Computed values

When NaBa3N (space group P63/mmc) is calculated with PET-OMat-S (machine-learned potential), the E_f is -0.29 eV per atom.

When Ga3AlSbAs3 (space group Amm2) is calculated with GGA-PBEsol, the E_f is -0.25 eV per atom.

We ran GGA-PBEsol on Ni8In (space group I4/mmm) and found that its E_f is 0.00 eV per atom.

When ScInZnSe3 (space group P21/m) is calculated with N12 (remark: doubtful: it includes the strain energy of another functional's geometry), the E_f is -0.86 eV per atom.

We ran PET-MAD-S 1.6 (machine-learned potential) on MgZnCdS2Se (space group Cc) and found that its E_f is -1.13 eV per atom.

When Au2Ag3 (space group Immm) is calculated with MACE-MPA-0 (machine-learned potential), the E_f is -0.05 eV per atom.

We ran AM05 on BaSrTi2Sn4O12 (space group I4mm) (remark: doubtful: it includes the strain energy of another functional's geometry) and found that its E_f is -2.22 eV per atom.

We ran HSE06 hybrid DFT on HfTa3Pt4Si4 (space group Pm) and found that its E_f is -0.95 eV per atom.